Calculations on PdH2S4O14 (space group P2_1/c) with r2SCAN+rVV10 yield a phonon free energy at 50 K of 116 meV/atom, a phonon free energy at 100 K of 114 meV/atom, a phonon free energy at 200 K of 106 meV/atom, a phonon free energy at 298 K of 91 meV/atom, a phonon free energy at 600 K of 19 meV/atom and a phonon free energy at 1000 K of -125 meV/atom.
Calculations on RbSF5 (space group Pnma) with r²SCAN yield a phonon free energy at 50 K of 51 meV/atom, a phonon free energy at 100 K of 47 meV/atom, a phonon free energy at 200 K of 29 meV/atom, a phonon free energy at 298 K of 2 meV/atom, a phonon free energy at 600 K of -118 meV/atom and a phonon free energy at 1000 K of -333 meV/atom.
Calculations on ScTi2N3 (space group Immm) with r²SCAN yield a phonon free energy at 50 K of 73 meV/atom, a phonon free energy at 100 K of 73 meV/atom, a phonon free energy at 200 K of 68 meV/atom, a phonon free energy at 298 K of 56 meV/atom, a phonon free energy at 600 K of -15 meV/atom and a phonon free energy at 1000 K of -164 meV/atom.
With r2SCAN+rVV10, we obtain for Tl5Se2I (space group I4/mcm) a phonon free energy at 50 K of 7 meV/atom, a phonon free energy at 100 K of -6 meV/atom, a phonon free energy at 200 K of -50 meV/atom, a phonon free energy at 298 K of -106 meV/atom, a phonon free energy at 600 K of -322 meV/atom and a phonon free energy at 1000 K of -669 meV/atom.
With r2SCAN+U, we obtain for Sr2FeAsO6 (space group Fm-3m) a phonon free energy at 50 K of 61 meV/atom, a phonon free energy at 100 K of 59 meV/atom, a phonon free energy at 200 K of 50 meV/atom, a phonon free energy at 298 K of 32 meV/atom, a phonon free energy at 600 K of -58 meV/atom and a phonon free energy at 1000 K of -235 meV/atom.
Calculations on Ba2OSe (space group Pnma) with r2SCAN+rVV10 yield a phonon free energy at 50 K of 25 meV/atom, a phonon free energy at 100 K of 18 meV/atom, a phonon free energy at 200 K of -8 meV/atom, a phonon free energy at 298 K of -45 meV/atom, a phonon free energy at 600 K of -202 meV/atom and a phonon free energy at 1000 K of -470 meV/atom.
With r²SCAN, we obtain for BaSr4Au2O8 (space group I4/mmm) a phonon free energy at 50 K of 48 meV/atom, a phonon free energy at 100 K of 46 meV/atom, a phonon free energy at 200 K of 31 meV/atom, a phonon free energy at 298 K of 8 meV/atom, a phonon free energy at 600 K of -103 meV/atom and a phonon free energy at 1000 K of -308 meV/atom.
With r²SCAN, we obtain for ζ-Mn2N a phonon free energy at 50 K of 52 meV/atom, a phonon free energy at 100 K of 50 meV/atom, a phonon free energy at 200 K of 39 meV/atom, a phonon free energy at 298 K of 19 meV/atom, a phonon free energy at 600 K of -80 meV/atom and a phonon free energy at 1000 K of -270 meV/atom.
Calculations on CaZnO2 (space group Pnma) with r²SCAN yield a phonon free energy at 50 K of 54 meV/atom, a phonon free energy at 100 K of 53 meV/atom, a phonon free energy at 200 K of 43 meV/atom, a phonon free energy at 298 K of 24 meV/atom, a phonon free energy at 600 K of -72 meV/atom and a phonon free energy at 1000 K of -256 meV/atom.
With r2SCAN+U, we obtain for Ag2CrF6 (space group P-1) a phonon free energy at 50 K of 43 meV/atom, a phonon free energy at 100 K of 39 meV/atom, a phonon free energy at 200 K of 21 meV/atom, a phonon free energy at 298 K of -6 meV/atom, a phonon free energy at 600 K of -129 meV/atom and a phonon free energy at 1000 K of -351 meV/atom.
With r²SCAN, we obtain for CsKNi(CN)4 (space group C2/c) a phonon free energy at 50 K of 87 meV/atom, a phonon free energy at 100 K of 83 meV/atom, a phonon free energy at 200 K of 66 meV/atom, a phonon free energy at 298 K of 41 meV/atom, a phonon free energy at 600 K of -72 meV/atom and a phonon free energy at 1000 K of -272 meV/atom.
With r²SCAN, we obtain for Au3SnP7 (space group P21/m) a phonon free energy at 50 K of 43 meV/atom, a phonon free energy at 100 K of 39 meV/atom, a phonon free energy at 200 K of 21 meV/atom, a phonon free energy at 298 K of -5 meV/atom, a phonon free energy at 600 K of -127 meV/atom and a phonon free energy at 1000 K of -347 meV/atom.
Calculations on Mg3Ni20P6 (space group Fm-3m) with r²SCAN yield a phonon free energy at 50 K of 43 meV/atom, a phonon free energy at 100 K of 41 meV/atom, a phonon free energy at 200 K of 28 meV/atom, a phonon free energy at 298 K of 5 meV/atom, a phonon free energy at 600 K of -106 meV/atom and a phonon free energy at 1000 K of -311 meV/atom.
Calculations on Sr6Ge5N2 (space group Pmmn) with r²SCAN yield a phonon free energy at 50 K of 31 meV/atom, a phonon free energy at 100 K of 26 meV/atom, a phonon free energy at 200 K of 5 meV/atom, a phonon free energy at 298 K of -27 meV/atom, a phonon free energy at 600 K of -167 meV/atom and a phonon free energy at 1000 K of -412 meV/atom.
With r2SCAN+rVV10, we obtain for Rb2SeCl6 (space group Fm-3m) a phonon free energy at 50 K of 24 meV/atom, a phonon free energy at 100 K of 17 meV/atom, a phonon free energy at 200 K of -8 meV/atom, a phonon free energy at 298 K of -45 meV/atom, a phonon free energy at 600 K of -203 meV/atom and a phonon free energy at 1000 K of -471 meV/atom.
With r²SCAN, we obtain for wurtz-stannite Cu2FeSiS4 a phonon free energy at 50 K of 44 meV/atom, a phonon free energy at 100 K of 41 meV/atom, a phonon free energy at 200 K of 26 meV/atom, a phonon free energy at 298 K of 2 meV/atom, a phonon free energy at 600 K of -113 meV/atom and a phonon free energy at 1000 K of -323 meV/atom.
Calculations on AlB2-type ZrB2 (space group P6/mmm) with r²SCAN yield a phonon free energy at 50 K of 90 meV/atom, a phonon free energy at 100 K of 90 meV/atom, a phonon free energy at 200 K of 86 meV/atom, a phonon free energy at 298 K of 76 meV/atom, a phonon free energy at 600 K of 16 meV/atom and a phonon free energy at 1000 K of -116 meV/atom.
With r2SCAN+rVV10, we obtain for chalcopyrite CuGaTe2 (space group I-42d) a phonon free energy at 50 K of 24 meV/atom, a phonon free energy at 100 K of 18 meV/atom, a phonon free energy at 200 K of -6 meV/atom, a phonon free energy at 298 K of -42 meV/atom, a phonon free energy at 600 K of -196 meV/atom and a phonon free energy at 1000 K of -460 meV/atom.
With r2SCAN+rVV10, we obtain for Ba3TeSe2 (space group P-3m1) a phonon free energy at 50 K of 16 meV/atom, a phonon free energy at 100 K of 8 meV/atom, a phonon free energy at 200 K of -23 meV/atom, a phonon free energy at 298 K of -66 meV/atom, a phonon free energy at 600 K of -242 meV/atom and a phonon free energy at 1000 K of -535 meV/atom.
With r²SCAN, we obtain for LuBi2O4Cl (space group P4/mmm) a phonon free energy at 50 K of 48 meV/atom, a phonon free energy at 100 K of 45 meV/atom, a phonon free energy at 200 K of 30 meV/atom, a phonon free energy at 298 K of 5 meV/atom, a phonon free energy at 600 K of -108 meV/atom and a phonon free energy at 1000 K of -315 meV/atom.
With r2SCAN+U, we obtain for cubic perovskite TlMnF3 a phonon free energy at 50 K of 32 meV/atom, a phonon free energy at 100 K of 26 meV/atom, a phonon free energy at 200 K of 4 meV/atom, a phonon free energy at 298 K of -29 meV/atom, a phonon free energy at 600 K of -172 meV/atom and a phonon free energy at 1000 K of -420 meV/atom.
Calculations on GeO2 (space group Pna2_1) with r²SCAN yield a phonon free energy at 50 K of 79 meV/atom, a phonon free energy at 100 K of 77 meV/atom, a phonon free energy at 200 K of 68 meV/atom, a phonon free energy at 298 K of 51 meV/atom, a phonon free energy at 600 K of -33 meV/atom and a phonon free energy at 1000 K of -197 meV/atom.
With r²SCAN, we obtain for Cs2TiOF4 (space group Cmcm) a phonon free energy at 50 K of 42 meV/atom, a phonon free energy at 100 K of 36 meV/atom, a phonon free energy at 200 K of 14 meV/atom, a phonon free energy at 298 K of -18 meV/atom, a phonon free energy at 600 K of -156 meV/atom and a phonon free energy at 1000 K of -396 meV/atom.
With r²SCAN, we obtain for Ba3CaIr2O9 (space group P-3m1) a phonon free energy at 50 K of 55 meV/atom, a phonon free energy at 100 K of 52 meV/atom, a phonon free energy at 200 K of 40 meV/atom, a phonon free energy at 298 K of 18 meV/atom, a phonon free energy at 600 K of -85 meV/atom and a phonon free energy at 1000 K of -278 meV/atom.